Simulation summary

Compound & System & Method & QTAIM charge of the Te atom with the defect in the +2 charge state [e] & QTAIM charge of the Te atom with the defect in the 0 charge state [e] & QTAIM charge of the Te atom with the defect in the -2 charge state [e] \\
\hline
stibnite diantimony trisulfide & Te$_{\mathrm{S}}$, at the 4c position, 3 × Sb at ⟨d⟩ = 2.63 Å & r2SCAN+rVV10 & 0.10 & -0.35 & -0.39 \\